Calculated properties

r2SCAN run on FeCo4Ni8 (C2/m) finished: shear modulus = 92 GPa, Young's modulus = 241 GPa
r2SCAN run on CuPdS2 (C2/m) finished: shear modulus = 22 GPa, Young's modulus = 58 GPa
r2SCAN run on MgMn2As2 (P-3m1) finished: shear modulus = 29 GPa, Young's modulus = 76 GPa